scheelite-type lutetium orthovanadate (I41/a, No. 88) by HSE06 hybrid DFT (remark: doubtful: it includes the strain energy of another functional's geometry) => E_f -3.06 eV atom⁻¹
Al2As6Ga3In (Cm, No. 8) by PBEsol+D3 (remark: doubtful: it includes the strain energy of another functional's geometry) => E_f -0.34 eV atom⁻¹